Computed values

Within BEEF-vdW, AlCuPtY3Mg3 (P-6) (remark: doubtful) is found to have an electronic density of states near the Fermi level (within about 0.2 eV) of 0.805 states/eV per atom.
Within MGGAC, Cu6In2SnSb (Pmm2) (on the lattice of Ni6In2SnSb) is found to have an electronic density of states near the Fermi level (within about 0.2 eV) of 0.262 states/eV per atom.
Within HSE06+D3(BJ), NbSnS2Se2 (P-3m1) is found to have an electronic density of states near the Fermi level (within about 0.2 eV) of 0.277 states/eV per atom.
Within PBEsol+D3(BJ), bismuth-I (uniaxial strain ε = +0.75% along [11-20]) (remark: doubtful: the k-mesh, or the interpolation on it, may be too coarse) is found to have an electronic density of states near the Fermi level (within about 0.2 eV) of 0.109 states/eV per atom.
Within AM05, the La-Hf compound LaHf (Pm-3m) (remark: doubtful) is found to have an electronic density of states near the Fermi level (within about 0.2 eV) of 1.333 states/eV per atom and an average vF of 3.086 10⁵ m/s.
NbNaCs2OF5 (I4mm) was studied in LAK, where its electronic density of states near the Fermi level (within about 0.2 eV) equals 0.547 states/eV per atom.
Within OFR2, Cu3AlS4 (I-42m) (remark: doubtful: the average over energy may be far from the value at the Fermi level itself, and can even change the other way) is found to have an electronic density of states near the Fermi level (within about 0.2 eV) of 0.712 states/eV per atom.
the vanadium sulfide V5S4 (I4/m) (uniaxial strain ε = +0.5% along [001]) was studied in PBEsol, where its electronic density of states near the Fermi level (within about 0.2 eV) equals 0.629 states/eV per atom, its strain-induced change in total energy equals 0.234 meV atom⁻¹ and its axial stress under uniaxial loading (tensile positive) equals 1.204 GPa.